First-principles data

At the transition-state theory with Eckart tunneling on ωB97M-V//ωB97X-D3(BJ) level, the protolysis reaction HBr + Si(CH3)3(N(CH3)2) → CH4 + SiBr(CH3)2(N(CH3)2) in the gas phase (remark: this method missed its lab check on rates) shows a base-10 logarithm of the limiting high-pressure rate constant k∞ in cm³ molecule⁻¹ s⁻¹ at 100 °C of -29.7, a base-10 logarithm of the limiting high-pressure rate constant k∞ in cm³ molecule⁻¹ s⁻¹ at 200 °C of -26.4, a base-10 logarithm of the limiting high-pressure rate constant k∞ in cm³ molecule⁻¹ s⁻¹ at 300 °C of -24.3 and a base-10 logarithm of the limiting high-pressure rate constant k∞ in cm³ molecule⁻¹ s⁻¹ at 400 °C of -22.7.
According to HSE06, a Hf-on-Al substitution complexed with a Hf-on-Al substitution in wurtzite aluminum nitride (charge 0, spin 1, about Cs symmetry, nucleus: Al with 4 N at 1.88 to 1.91 Å, 3.04 Å from the atom with the most spin) (remark: the ground state is unsure; the isotropic part lacks core polarization) has a smallest-magnitude principal component of A(²⁷Al) of -0.01 MHz, a ²⁷Al principal hyperfine constant Aii (middle in magnitude) of 0.45 MHz and an aluminum-27 A-tensor principal value with the largest magnitude of 6.92 MHz.
At the HSE06 level, a single O vacancy in the near-interface region of an amorphous SiO2/(-201)-oriented β-Ga2O3 structure (site 1.0 Å inside β-Ga2O3, measured from interface 1, coordinated by 3 Ga) (remark: one site in one model; shallow levels aren't counted) shows an equilibrium charge state for EF at EV of β-Ga2O3 of 2 e and a ground-state charge q at the n-type limit (EF = CBM) of β-Ga2O3 of 0.00 e.
At the PBEsol ΔSCF on r2SCAN+rVV10 geometries level, a W atom (in C8H18N2W; bonded to 2 N, and to 2 O of the surface) of the adsorbed product of the step O-H* + O-W(NtBu)2(NMe2)* → (O)2W(NtBu)2* + HNMe2 (earlier: W(NtBu)2(NMe2)2 binds at O-H and loses NMe2 as HNMe2) on InGaZnO4 (amorphous, 6.9 surface OH per nm²) (surface coverage 0.86 nm⁻²) (remark: its lab check passed, but had no case like this; one small patch, and a learned potential made the glass; the surface is metastable, as it has a lower form; its calibration, in a metal, may not carry over; the product may have lower forms; less sure for a transition metal in a compound) shows a W 4f7/2 core ionization energy (relative to the vacuum level of the surface with no adsorbate, calibrated using one experimental peak) of 38.21 eV.
At the HSE06-D3(BJ) on r2SCAN+rVV10 geometries level, a heterobilayer of antiparallel GaSe-type AlSe stacked on PtSe2 in the AbC BaaB configuration (stacking sequence read from the bottom up, capital letters denote anions, lattice-matched by strain) (remark: not checked against measurements; sensitive to the layer spacing, which this method didn't relax) shows an energy relative to AbC AccA stacking of 0.98 meV per unit cell.
According to r2SCAN+rVV10, the reaction SnH3* → SnH2* + H* (decomposition of an adsorbed fragment; the group's H moves to a surface Si atom that is three or more bonds from its site, and its Sn atom bonds to a surface Si atom that is two bonds from its site) at the two atoms of one dimer (Si-SnH3 and Si-H) on otherwise bare Si(001)-(2×1) (2.36 nm² surface cell) (remark: not checked against measurements; a state with two lone dangling bonds may have a lower, spin-polarized form) has a reaction energy of -1.21 eV.
According to HSE06, a Ta-on-Hf substitution complexed with H at an interstitial site in polar orthorhombic hafnium oxide [Pca21] (charge -3, spin 1/2, about C1 symmetry, nucleus: Ta with 1 H at 1.79 Å and 6 O at 2.11 to 2.35 Å, part of the defect and with the most spin) (remark: transition-metal guests' couplings missed their lab check; much of the isotropic part may be the PAW potential's error; the PAW potential made test molecules' isotropic parts too large; the electron may be partly the host's own; the orbital term is left out, and may be large; the isotropic part lacks core polarization; in a test radical the isotropic part was over 25% off the all-electron value) has a Fermi contact term of the ¹⁸¹Ta hyperfine coupling of -294 MHz.
At the ωB97X-D3(BJ) level, the gas-phase reaction between ReCl5 and SiF2 yielding the insertion product Re(SiClF2)Cl4 shows a ΔrS(298 K, 1 bar) of -153.9 J/(mol K) and a ΔZPE_rxn of 7.4 kJ/mol.
According to r2SCAN, a Tc-on-Mg substitution in cubic MgO (magnesium oxide) [Fm-3m] (net charge -1 e) has an O Bader charge averaged over 6 atoms located 2.2 Å from the center of the defect of -1.60 e, a Mg Bader charge averaged over 9 atoms located 2.9 Å from the center of the defect of 1.67 e and a Mg Bader charge averaged over 6 atoms located 4.2 Å from the center of the defect of 1.66 e.
According to RPBE on r2SCAN geometries, substitutional lanthanum on an tantalum site in a-Ta50C25N25 (site average) (remark: not checked against measurements; a learned potential made the glass; only 1 site gave a value; sites were chosen for an easy hop of the host's atom) has an activation barrier for a jump into an adjacent vacant Ta site of 1.03 eV.
At the r2SCAN level, a Zn atom (bonded to 4 O; 3.23 Å from the defect) at interstitial H (charge -1; as H on metal; nearest metals Zn at 1.7 Å, Zn at 1.7 Å, Ga at 2.9 Å, Zn at 3.2 Å and Zn at 3.2 Å) in amorphous oxide of Ga and Zn in the atomic ratio 1:5 (remark: such values missed their lab check; a learned potential made the glass; usually not the lowest form at this charge) shows a nuclear quadrupole coupling constant C_Q of ⁶⁷Zn of -17.2 MHz and an EFG asymmetry parameter η of 0.71.
At the DD-PBE0 on HSE06 geometries level, a Re-on-Si substitution in quartz (silica) [P3221] (charge 0, spin 1/2, about C2 symmetry, nucleus: Re with 4 O at 1.86 to 1.89 Å, part of the defect and with the most spin) shows a spin density integrated over the atom's Voronoi cell of 0.755 electrons.
At the RPBE on rescaled r2SCAN geometries level, Cl at an interstitial site in hexagonal HfB2 (hafnium diboride) [P6/mmm] (other low-energy Cl position, 1 B + 3 Hf coordination, distance to nearest ideal B site 1.28 Å) (remark: not checked against measurements) shows an energy relative to the most stable r2SCAN site (Cl with 2 B neighbors) excluding zero-point energy of 0.20 eV.
According to PBEsol ΔSCF on r2SCAN+rVV10 geometries, a C atom (in C4H10AlO4; bonded to 2 O and 2 C) of the adsorbed product of the step O-AlMe(OiPr)* + O3 → O-AlMe(OCMe2-OOOH)* (earlier: AlMe2(OiPr) monomer binds at O-H and loses Me as CH4) on hydroxylated α-Al2O3(0001) (15.3 bridging OH/nm²) (surface coverage 0.73 nm⁻²) (remark: not checked against measurements; the product may have lower forms) has a C 1s XPS chemical shift vs. C bonded to H, O and 2 C in gaseous dimethylaluminium isopropoxide of -0.02 eV.
According to r2SCAN, an O atom (bonded to 1 In and 3 Zn; 3.23 Å from the defect) at an O vacancy with one H 2.3 Å away (charge -1; as H on metal; the missing O was bonded to 1 In and 3 Zn; the metals nearest to the vacant site are In at 1.9 Å, Zn at 2.0 Å, Zn at 2.2 Å, Zn at 2.2 Å and In at 3.0 Å) in amorphous oxide of In and Zn in the atomic ratio 1:1 (remark: not checked against measurements; a learned potential made the glass; it may ionize in a larger cell; metals trap two of the electrons, and in HSE06 such forms are almost never as stable as charge +1; without the cell's charged background, about 0.2 eV higher per unit of positive charge; with the core hole its sign may differ) has an O 1s binding energy shift in the initial-state approximation, relative to the O mean in the pristine film of 0.15 eV and an initial-state O 1s core-level shift (CLS) from the same atom's binding energy in the pristine structure of -0.03 eV.
At the LC-ωPBE-D3(BJ)/SMD//B3LYP-D4 level, aqueous-phase Si–N bond scission by HF + H3O⁺ in the SiCN model cluster SiF3-NHCH3 (associative reaction path, 1 M etchant as a preformed complex, 3 added explicit waters) (remark: this method missed its lab check; no saddle was found, so a constrained structure stands in for it) shows a free energy of the second transition state (Si–F bond formation and hydrogen transfer) with respect to the isolated reactants at 25 °C of -24.0 kJ/mol.
According to LAK on r2SCAN geometries, an O atom (bonded to 4 In at 2.16 to 2.41 Å) in a-InGaZnO (In:Ga:Zn = 4:1:1) (defect-free quenched configuration #5) (remark: such values missed their lab check; a learned potential made the glass; the sign means little, as η is near 1) has an oxygen-17 quadrupolar coupling C_Q of 1.54 MHz.
At the PBEsol ΔSCF on r2SCAN+rVV10 geometries level, a surface Ti atom (bonded to H and 5 O; 1.0 Å below the adsorbate-free surface's top heavy atom) beside the adsorbed product of the step H2 → H* + H* (H2 dissociates at a bond to H) on clean rutile TiO2(110) (surface coverage 0.87 nm⁻²) (remark: its calibration, in a metal, may not carry over; the product may have lower forms; less sure, as electrons probably drifted into a level that the hole pulls down; less sure for a transition metal in a compound) shows a Ti 2p3/2 core ionization energy (relative to the vacuum level of the surface with no adsorbate, calibrated using one experimental peak) of 463.06 eV.
According to r2SCAN, cubic SiC (silicon carbide) [F-43m] ((110)[001] shear loading, all other σij = 0) has an ε⊥ (normal to the slip plane) at shear strain γ = 21% of 2.5 %, an ε⊥ (normal to the slip plane) at shear strain γ = 24.5% of 4.0 %, an ε⊥ (normal to the slip plane) at shear strain γ = 25.7% of 4.8 %, an ε⊥ (normal to the slip plane) at shear strain γ = 26.2% of 5.2 %, an ε⊥ (normal to the slip plane) at shear strain γ = 27.1% of 6.0 % and an ε⊥ (normal to the slip plane) at shear strain γ = 28% of 7.1 %.
According to PBEsol on rescaled r2SCAN geometries, decohesion at a (111) layer of interstitial oxygen atoms in cubic Rh (rhodium) [Fm-3m] (1 O per 4 primitive in-plane unit cells (planar density 4.0 × 10¹⁴ cm⁻²), electrically neutral cell, fracture plane between layers initially 2.19 Å apart) (remark: not checked against measurements; may be of another magnetic state) has a change in relaxed cleavage energy per oxygen atom (energy of segregation from the crystal to the cleaved surface, negative means embrittlement) of -3.51 eV, a relative change in relaxed work of separation with respect to the pure crystal of -46.3 % and a Griffith work of fracture after relaxation (both fracture surfaces together) of 2.63 J/m^2.
At the PBEsol ΔSCF on HSE06 geometries level, a Si atom (bonded to 4 N at 1.71 to 1.81 Å; 1.8 Å from the defect's centre; 4.3 Å into the amorphous Si3N4 from the interface at the N face (000-1) of Al0.25Ga0.75N) at an N dangling bond (backed by two Si) (charge +1; 3.4 Å into the amorphous Si3N4 from the interface at the N face (000-1) of Al0.25Ga0.75N) in a stack of slab of Al0.25Ga0.75N with Si3N4-covered polar faces (remark: atoms' shifts narrowly missed their lab check; one small model of the interface; the defect has rebonded away from its first site; the frozen core made Si's shifts 12% too large in test molecules) shows a ΔEB(Si 2p) referenced to the average line position inside the a-Si3N4 layer without the defect of 0.62 eV, an initial-state part of ΔEB(Si 2p) w.r.t. the mean EB of interior sites in amorphous Si3N4 with the defect absent of 0.68 eV and a core-hole relaxation contribution to the Si 2p chemical shift vs. the defect-free a-Si3N4 interior average of -0.06 eV.
According to RPBE//rev-vdW-DF2, the reaction SiCl3* → SiCl2* + Cl* on Ru/Si-terminated CsCl-type RuSi(110) precovered with 14.4 Si per nm² (0.97 nm² cell) (remark: not checked against measurements; the surface itself rearranges) has a reaction energy with each species adsorbed separately of 0.11 eV.
According to r2SCAN, Ca on Y's site in cubic Y2O3 [Ia-3] (in its lowest form at each charge) (remark: not checked against measurements) has a lowest principal value of the force dipole tensor at defect charge q = -1, Fermi level at the top of the valence band (positive when it dilates the crystal) of 2.2 eV, a middle principal elastic dipole moment at charge -1, Fermi level at VBM (sign convention: positive expands the crystal) of 2.2 eV and a largest principal value of the elastic dipole tensor in charge state -1 with the Fermi level at the VBM (positive for lattice expansion) of 3.4 eV.
According to r2SCAN on HSE06 geometries, a Cu-on-B substitution in c-boron nitride (charge +1, spin 3/2, about Td symmetry, nucleus: B with 4 N at 1.56 to 1.57 Å, 3.62 Å from the atom with the most spin, mean of 6 alike) (remark: in a test radical the isotropic part was over 25% off the all-electron value) has an a_iso(¹¹B) of -0.46 MHz and an axial part b of the boron-11 hyperfine tensor (where A∥ = a + 2b) of 0.34 MHz.